Computed values

[r2SCAN] low-density amorphous structure of InGaZnO₄ at 5.24 grams per cubic centimetre, O atom (bonded to 2 Ga and 1 Zn; 3.06 Å from the defect) at interstitial H (charge -1; as a hydroxyl; nearest metals Zn at 2.4 Å, In at 2.7 Å, Zn at 2.8 Å, In at 2.9 Å and In at 2.9 Å) (remark: not checked against measurements; a learned potential made the glass; it may ionize in a larger cell; metals trap two of the electrons, and in HSE06 such forms are almost never as stable as charge +1; without the cell's charged background, about 0.2 eV higher per unit of positive charge; with the core hole its sign may differ): O 1s BE shift (initial state only) vs. mean O BE of the defect-free film = 0.19 eV, O 1s binding energy shift in the initial-state approximation, relative to the same atom without the defect = -0.05 eV